Computed values

[DFT (LDA)] AgZnBi (space group C2/m), +2.4% biaxial strain in the (010) plane: theoretical bandgap energy = 0.00 eV
[rev-vdW-DF2] monoclinic SnZrSe2Te2 (space group Cm): average volume per atom = 29.4 Å3/atom
[DFT-r2SCAN] monoclinic W3Hf2Ta3C8 (space group P2/m): formation enthalpy = -0.53 eV/atom
[PET-OMAD-S (machine-learned potential)] C15 ScNi2, uniaxial strain ε = -1% along [001]: strain energy per atom = 0.594 meV/atom, σ (uniaxial, tension positive) = -1.438 GPa
[DFT-PBEsol] orthorhombic NbRu6Si5 (space group Cmmm): formation enthalpy = -0.61 eV/atom
[GW (G₀W₀@PBE)] hexagonal YAuO2 (space group P63/mmc), uniaxial strain ε = +3% along [11-20]: theoretical bandgap energy = 3.57 eV
[PBEsol0] trigonal PtZrSnSe6 (space group P312), lattice parameters set to HfZrSnSe6 values: theoretical lowest direct band-gap energy E_dir = 2.001 eV
[HISS] MgTiBr6 (space group R-3): average volume per atom = 27.1 Å3/atom